First-principles data

| Formula | Symmetry | System | Functional | Remark | Result |
|---|---|---|---|---|---|
| BaF$_6$NaRb$_2$ | Fm$\bar{3}$m, No. 225 | - | mBEEF | - | formation energy -2.90 eV/atom |
| GaO$_2$SeY | P4mm, No. 99 | - | DFT-r2SCAN | doubtful | hole mass (harmonic mean over directions) 0.841 m_e |
| MoNbS$_2$Se$_2$ | P$\bar{6}$m2, No. 187 | using the MoVS$_2$Se$_2$ cell parameters | rVV10 | - | mean distance to the nearest neighbour 2.518 Å; mean distance from the Nb site to its 6 nearest neighbours 2.483 Å |
| BaPPt | P$\bar{6}$m2, No. 187 | - | WC | - | resistivity times mean free path, ρλ (in the basal plane) 11.51 10⁻¹⁶ Ω m²; resistivity times mean free path, ρλ (along c) 83.98 10⁻¹⁶ Ω m² |
| MgLaZn2Ga | I-4m2 | - | HISS | - | calculated band gap 0.00 eV |
| Cd$_8$CuPt$_3$ | Pm$\bar{3}$m, No. 221 | - | DFT-r2SCAN | - | volume 21.3 Å³/atom |
| Bi$_3$FeO | Pm$\bar{3}$m, No. 221 | - | DFT-r2SCAN | not the ground state | lowest optical phonon at the zone centre (negative if imaginary) -80.50 cm⁻¹ |
| Br$_6$KNaPbSn | R3, No. 146 | - | DFT-HSE06 | - | calculated band gap 3.00 eV |
| germanium disulphide (GeS$_2$) | Pna2$_1$, No. 33 | - | DFT-r2SCAN | without LO-TO splitting | highest zone-center phonon 420 cm-1 |
| ordered SnS$_{0.5}$Se$_{0.5}$Te | P3m1, No. 156 | +1% equibiaxial strain in (0001) | r2SCAN+rVV10 | - | volume 28.3 Å³/atom |
| NbP$_2$Y | R$\bar{3}$m, No. 166 | - | PET-MAD-S 1.6 (machine-learned potential) | - | volume 19.0 Å³/atom |
| In4AlP5 | R3m | - | DFT-PBEsol | - | bulk modulus 70 GPa |